[r2SCAN meta-GGA] BaV8O16 in P-1: nearest-neighbour V–O distance = 1.84 Å, nearest-neighbour Ba–O distance = 2.88 Å
[r²SCAN+rVV10] PtS2Cl2 in C2/m: nearest-neighbour S–S distance = 2.09 Å, nearest-neighbour Pt–Cl distance = 2.33 Å
[r2SCAN meta-GGA] YbAu4 in I4/m: nearest-neighbour Au–Au distance = 2.93 Å, nearest-neighbour Yb–Au distance = 3.00 Å
[r²SCAN+rVV10] Cd4Te3Se in Pmm2: nearest-neighbour Cd–Se distance = 2.66 Å, nearest-neighbour Cd–Te distance = 2.80 Å
[r2SCAN meta-GGA] NaAg2 in Fd-3m: nearest-neighbour Ag–Ag distance = 2.80 Å, nearest-neighbour Na–Ag distance = 3.28 Å
[r²SCAN+rVV10] InSiSe3 in P-31m: nearest-neighbour Si–Se distance = 2.28 Å, nearest-neighbour Si–Si distance = 2.28 Å, nearest-neighbour In–Se distance = 2.80 Å
[r2SCAN meta-GGA] sulvanite Cu3NbS4 in P-43m: nearest-neighbour Nb–S distance = 2.31 Å, nearest-neighbour Cu–S distance = 2.35 Å
[r2SCAN meta-GGA] Cu2In2SiS6 in Cc: nearest-neighbour Si–S distance = 2.10 Å, nearest-neighbour Cu–S distance = 2.34 Å, nearest-neighbour In–S distance = 2.48 Å
[r²SCAN+rVV10] 4Hb-TaSe2 in P63/mmc: nearest-neighbour Ta–Se distance = 2.59 Å
[r2SCAN meta-GGA] Ba2Bi2O7 in Imma: nearest-neighbour Bi–O distance = 2.03 Å, nearest-neighbour Ba–O distance = 2.54 Å
[r²SCAN+rVV10] PtSe2 in R-3m: nearest-neighbour Pt–Se distance = 2.51 Å
[r²SCAN+rVV10] Nb3TeICl6 in P3m1: nearest-neighbour Nb–Cl distance = 2.41 Å, nearest-neighbour Nb–Te distance = 2.71 Å, nearest-neighbour Nb–I distance = 2.98 Å